With DFT-r2SCAN, we obtain for Al$_3$Ga$_2$InAs$_3$P$_3$ [P1] (remark: doubtful: it includes the strain energy of another functional's geometry) a mixing energy relative to InGa$_2$Al$_3$As$_6$ and InGa$_2$Al$_3$P$_6$ in the P1 structure of 7.168 meV per atom.